* Al$_3$Sc (scandium trialuminide) (Pm-3m), Cu$_{\mathrm{Sc}}$ defect: PBEsol + defect scattering theory (remark: not checked against measurements) residual resistivity increase per at.% of defects, dilute limit 19.1 μΩ cm per at.%
* the gas-phase reaction GaBr3 → GaBr2 + Br: a collision-limit estimate on ωB97M(2)//PBE0-D3(BJ) (remark: not checked against measurements) upper bound on log10(k∞/s⁻¹) at 200 °C -20.5, upper bound on log10(k∞/s⁻¹) at 300 °C -13.9, upper bound on log10(k∞/s⁻¹) at 400 °C -9.3
* native oxide of tungsten, modeled as amorphous WO$_3$ with 4.1 OH per nm², reaction [C4H9S]* + MoO2Cl2 → Cl* + [C4H9S]MoO2Cl at a full inhibitor layer of butanethiol (bound by BuSH + OH* → C4H9S* + H2O; 4.1 per nm²), 10 Pa gas pressure, 1.46 nm² cell: transition-state theory on HSE06-D3(BJ)//r2SCAN+rVV10 (remark: not checked against measurements; from a constrained structure, not a true saddle; one patch of a glass that a learned potential made; with estimated vibrations) Arrhenius activation energy of the reaction from the adsorbed state at 400 °C 1.24 eV, log10 of the forward rate constant from the adsorbed state (s⁻¹) at 400 °C 3.9, decadic logarithm of the reverse reaction rate constant, k in s⁻¹, at 400 °C 5.5, base-10 logarithm of the reactive sticking coefficient, 400 °C -7.5
* gas-phase dissociation hmds → (CH3)2SiNSi(CH3)3 + CH3, parent molecule: bis(trimethylsilyl)aminyl radical: PBE0-D3(BJ)//ωB97X-D3(BJ) (remark: not checked against measurements) energy required to break the bond at T = 0 K 1.68 eV
* clean W(110) surface, reaction HfCl4 → HfCl3* + Cl* at a full inhibitor layer of iodoethane (bound by EtI → C2H4* + I* + ½ H2; 2.7 per nm²), less one molecule per cell,, 10 Pa gas pressure, 1.48 nm² cell: transition-state theory on optB88-vdW//r2SCAN+rVV10 (remark: not checked against measurements; a lower path may exist; from a constrained structure, not a true saddle; the inhibitors move aside, over an unknown barrier; the reference layer relaxed to a lower form; the top may be a constrained point on the way into the layer; with estimated vibrations) common logarithm of the net per-site reaction rate in s⁻¹ at 150 °C, competition from other reactions ignored 0.4, common logarithm of the net per-site reaction rate in s⁻¹ at 250 °C, competition from other reactions ignored 2.3, common logarithm of the net per-site reaction rate in s⁻¹ at 350 °C, competition from other reactions ignored 0.5
* Zr (P63/mmc), S on Zr's site at the I2 stacking fault on (0001): DFT-r2SCAN (remark: this method missed its lab check; the reference site may not be converged; a lower structure may be missing; may be too low, as whole planes slid) Δγ per 1% of sites (dilute random solution estimate) -30.1 mJ/m²
* N_O in amorphous Ga-Zn oxide (Ga:Zn = 1:5): DFT-HSE06 (remark: a learned potential made the glass; not checked against measurements, and a related check on crystals missed; a single hole may be bound too weakly) SD of the (+1/0) CTL over sites 0.53 eV, SD of the (0/-1) CTL over sites 0.31 eV, σ[ε(+1/0) − E$_V$] over sites 0.55 eV, σ[ε(0/-1) − E$_V$] over sites 0.32 eV
* h-BN-like bulk AlN (layers kept flat) with 12.5% of the cations replaced by Zn and 4.17% of the N atoms removed for charge compensation, stress-free, Al$_{42}$Zn$_6$N$_{46}$ SQS supercell, one configuration: DFT-PBEsol (remark: the same calculation in HSE06 missed its lab check) calculated band gap (counting any defect levels) 0.40 eV
* wurtzite AlN with Ca on 16.7% of the cation sites and Hf on 16.7% of the cation sites, (0001) film at +3% biaxial strain, one quasi-random Al32Ca8Hf8N48 cell: DFT-r2SCAN (remark: the same calculation in r2SCAN+rVV10 missed its lab check) ion-clamped dielectric constant perpendicular to c 4.97, ε$_{zz}$^∞ (z ∥ c) 5.16
* clean Rh(111) surface, Ru atom (in C8H10O2Ru; bonded to 6 C, and to Rh of the surface) of the adsorbed product of the step Ru(dmbd)(CO)3 → Ru(dmbd)(CO)2* + CO* (dmbd = 2,3-dimethylbutadiene), adsorbate coverage of 1.01 per nm²: RPBE ΔSCF on r2SCAN+rVV10 geometries (remark: its lab check passed, but had no case like this; its calibration, in a metal, may not carry over; the product may have lower forms; less sure for a transition metal in a compound) Ru 3d5/2 core-level binding energy (CLBE, Fermi-level reference, aligned to one measured peak) 280.10 eV
* amorphous InGaZnO4 of low density (5.53 g/cm³), 10 non-hydroxyl O atoms (those within 4 Å of the defect) at interstitial H (charge -1; as a hydroxyl; nearest metals Ga at 2.4 Å, Zn at 2.5 Å, Ga at 2.7 Å, In at 2.9 Å and Zn at 3.0 Å): DFT-r2SCAN (remark: not checked against measurements; a learned potential made the glass; metals trap two of the electrons, and in HSE06 such forms are almost never as stable as charge +1; includes a lasting rearrangement of the glass; without the cell's charged background, about 0.2 eV higher per unit of positive charge) mean initial-state ΔE$_B$(O 1s) relative to the same atoms with no defect -0.23 eV
* gaseous HBr⁺, doublet, cation of: hydrogen bromide: ωB97X-D3(BJ) Br-H internuclear distance 1.450 Å
* amorphous SiO2 with 4.1 OH per nm², reaction [C2H2O2]H* + RuO4 → [C2H2O2]ORuO2(OH)* at a full inhibitor layer of acetic acid (bound by AcOH + OH* → C2H3O2* + H2O; 3.4 per nm²), less one molecule per cell,, 1.45 nm² cell, gas at 10 Pa: transition-state theory on HSE06-D3(BJ)//r2SCAN+rVV10 (remark: not checked against measurements; its electronic state is in doubt; one patch of a glass that a learned potential made; the slab has a lower form; with estimated vibrations) common logarithm of the net per-site reaction rate in s⁻¹ at 150 °C, competition from other reactions ignored -10.0, common logarithm of the net per-site reaction rate in s⁻¹ at 250 °C, competition from other reactions ignored -8.2, common logarithm of the net per-site reaction rate in s⁻¹ at 350 °C, competition from other reactions ignored -6.9
* indium zinc oxide (amorphous, 5 In per 1 Zn), O atom (bonded to 4 In; 3.02 Å from the defect) at interstitial H (charge -1; as H on metal; nearest metals In at 2.0 Å, In at 2.0 Å, In at 2.7 Å, In at 3.1 Å and In at 3.2 Å): HSE06 on r2SCAN geometries (remark: such values missed their lab check; a learned potential made the glass; usually not the lowest form at this charge; includes a lasting rearrangement of the glass) oxygen-17 quadrupolar coupling C_Q 2.00 MHz
* diamond cubic Si (Fd-3m), Pd on Si's site next to interstitial H, charge 0, spin 1/2, about C1 symmetry, nucleus: Si with 4 Si at 2.35 to 2.37 Å, 5.89 Å from the atom with the most spin: DD-PBE0 on HSE06 geometries Voronoi atomic spin population ρ 0.026 electrons
* Ag (Fm-3m), Pd on Ag's site at the intrinsic stacking fault on (111): r2SCAN (VASP) (remark: this method missed its lab check) Δγ per 1% of sites (dilute random solution estimate) 1.0 mJ/m²
* monoclinic zirconium(IV) oxide (P2$_1$/c), nearest-neighbor N$_{\mathrm{O}}$–Si$_{\mathrm{Zr}}$ pair, charge +3, at a 3-fold site of O, C1 symmetry, atom: the defect's N, with 2 O, 1 Si and 1 Zr as neighbours: DFT-r2SCAN Einstein wavenumber ν̃_E in the stiffest direction with the remaining atoms held fixed 839 1/cm, Einstein-oscillator wavenumber ν̃_E for one atom vibrating along its second-stiffest axis in an otherwise rigid lattice 628 1/cm, lowest principal Einstein frequency of the atom with the rest of the lattice held fixed 581 1/cm
* bond scission of adsorbed CCHCHCHCC that gives CCCHCHCC* and H* on molybdenum (111): harmonic transition-state theory on rev-vdW-DF2 (remark: this method missed its lab check on barriers) log10(k$_1$/s⁻¹), forward step, T = 200 °C 8.5, log10(k$_1$/s⁻¹), forward step, T = 300 °C 9.4, log10(k$_1$/s⁻¹), forward step, T = 400 °C 10.0, log10(k$_{rev}$/s⁻¹) at 300 °C, per site at unit coverages 3.0
* rutile TiO$_2$ with 1 Sr_Ti and 2 H_i per 16-f.u. cell, most stable of the configurations tested, unstressed P1 structure, axes as in ideal rutile with a ≤ b: PBEsol on r2SCAN+rVV10 geometries (remark: not checked against measurements; the rutile cell can't hold a distortion that may lower it) mean Z*$_{aa}$(Ti) 5.81 e, average Z*$_{bb}$(Ti) 5.86 e, mean Born effective charge Z*$_{cc}$ of Ti 7.00 e, mean Z*$_{aa}$(Sr) 2.72 e, average Z*$_{bb}$(Sr) 2.79 e, mean Born effective charge Z*$_{cc}$ of Sr 2.94 e
* Si$_{22}$C$_{22}$O$_{33}$H$_{66}$ model of organosilicate glass (SiCOH) with a methyl-to-silicon ratio of 1, one N2 molecule: transition-state theory on r2SCAN on r2SCAN+rVV10 geometries (remark: not checked against measurements; the glass is a bond-switching model; uncertain by an order of magnitude or more; a real film may be far more permeable; in some cells what the saddle joins is unconfirmed, or a lower path may be missing, or the top is approximate, as no saddle converged, or the gas only turns or shifts at the saddle, or one of the path's saddles is unconfirmed, so the barrier may be too low) log10 of the permeation coefficient in mol/(m·s·Pa) (low-pressure limit, 25 °C, median of 5 cells) -22.4, log10 of the permeation coefficient in mol/(m·s·Pa) (low-pressure limit, 200 °C, median of 5 cells) -19.5, log10 of the permeation coefficient in mol/(m·s·Pa) (low-pressure limit, 400 °C, median of 5 cells) -17.9
* gaseous Bi(SiH3), name: (silyl)bismuth: binary-encounter-Bethe (BEB) theory on Hartree-Fock orbitals with an ωB97M-V threshold (remark: not checked against measurements) Maxwellian-averaged ionization rate coefficient at an electron temperature of 2 eV 1.3e-15 m³/s, Maxwellian-averaged ionization rate coefficient at an electron temperature of 3 eV 6.7e-15 m³/s, Maxwellian-averaged ionization rate coefficient at an electron temperature of 5 eV 2.9e-14 m³/s, Maxwellian-averaged ionization rate coefficient at an electron temperature of 10 eV 1.1e-13 m³/s
* interstitial H in amorphous In-Zn oxide (In:Zn = 2:1), 168-atom sample no. 4: r2SCAN + transition-state theory (remark: a learned potential made the glass; not checked against measurements) proton-to-deuteron diffusion coefficient ratio at 100 °C 1.7, proton-to-deuteron diffusion coefficient ratio at 200 °C 1.6, proton-to-deuteron diffusion coefficient ratio at 300 °C 1.6, proton-to-deuteron diffusion coefficient ratio at 400 °C 1.6
* H-terminated Si$_{0.5}$Ge$_{0.5}$(100)-(2×1) surface with one H per dimer atom, etch step (*Si)SiF3 + HF(g) + H2O(g) → *SiH + H2O(g) + SiF4(g) (HF breaking the last Si-Si back bond, with H2O as the proton's relay; once the site has reacted with 2 HF), one Si at the site starts with bonds of 1.58, 1.59 and 1.59 Å to F and 2.33 Å to another Si, simulation cell of 1.22 nm²: rev-vdW-DF2//r2SCAN+rVV10 (remark: r2SCAN+rVV10 missed its lab check on barriers; one random arrangement of the alloy) intrinsic activation energy (relative to the adsorbed reactant) 1.21 eV, transition-state energy vs. reactants at infinite separation 0.51 eV, reverse reaction barrier with the products still adsorbed 2.36 eV
* C DB with three Si nearest neighbours near the interface of SiO$_2$/4H-SiC, polar faces, 0.8 Å into the 4H-SiC from interface 2, the C face, (000-1), of 4H-SiC against SiO2, total charge +1, reaction: C-H → bare C + H in a nearby bond: DFT-r2SCAN (remark: one path at one site in one model; the bonds that change differ from those named; the same calculation in HSE06 missed its lab check) energy of the transition state relative to the neutral passivated site alone and a hole at the valence edge of 4H-SiC 3.41 eV, energy of the final state relative to the neutral passivated site alone and a hole at the valence edge of 4H-SiC 2.47 eV
* gaseous SnH3(OH), name: trihydrido(hydroxo)tin: ωB97M-V//ωB97X-D3(BJ) (remark: not checked against measurements; the ion is at best metastable) EA (adiabatic) -0.09 eV, VDE of the anion 1.33 eV
* isolated neutral Br–Br atom pair, lowest state identified, atoms colliding head-on, vs. initial relative kinetic energy: scalar-relativistic CCSD(T) (remark: not checked against measurements) distance of closest approach r$_0$ at E = 1000 eV 0.615 Å
* Ge-doped antipolar orthorhombic Pbca Hf$_{0.5}$Zr$_{0.5}$O$_2$ with 6.25% of the cation sites occupied by Ge, stress-free, Hf$_{15}$Zr$_{15}$Ge$_2$O$_{64}$ SQS supercell, one configuration: DFT (LDA) (remark: not checked against measurements) total energy difference with respect to the polar Pca2_1 polymorph 2.3 meV per formula unit
* second transition state in the aqueous cleavage of the Ga-N bond of [Ga(OH)3-NH2]⁻ (a cluster model of GaN in an alkali) by HCl, 3 further explicit waters, etchant at 1 mol/L, its parts already together, a path on which the metal first binds the new group; at this point: Ga-N breaks: ωB97M-V/SMD//B3LYP-D4 WBI of the Ga–N bond to the leaving group 0.14, IAO-derived charge of the gallium center 1.16 e, IAO charge on the leaving N -0.83 e
* F-loss channel giving CF$_2$CHCF$_2$⁻ in DEA to gaseous CF$_3$CH=CF$_2$, parent molecule: 1,1,3,3,3-pentafluoropropene: r2SCAN-D4//ωB97X-D3(BJ) (remark: not checked against measurements) thermochemical onset at 0 K 4.08 eV
* Mo self-diffusion along the metastable form of the coincidence interface of Mo(110) with two sheets of graphene, 16 surface cells on 22 of graphene, rotated 6.2°, with graphene strained by -0.1% and -2.6%: RPBE+D4 (remark: the same calculation in r2SCAN missed its lab check; an idealized interface; its dispersion energy is unsure; the clean interface may be only metastable) energy barrier for molybdenum-vacancy migration parallel to [-111] 1.61 eV, energy barrier for molybdenum-vacancy migration parallel to [1-12] 1.61 eV, Mo self-interstitial migration energy along [-111] 0.25 eV, Mo self-interstitial migration energy along [1-12] 0.25 eV
* CHFCN⁺ + H + 2e⁻ channel in electron ionization of gaseous CH$_2$FCN, parent molecule: fluoroacetonitrile: r2SCAN-D4//ωB97X-D3(BJ) thermochemical onset at 0 K 13.56 eV
* gaseous Mo(MeCp)(CO)(NO): ωB97M-V//ωB97X-D3(BJ) multiplicity of the electronic ground state 1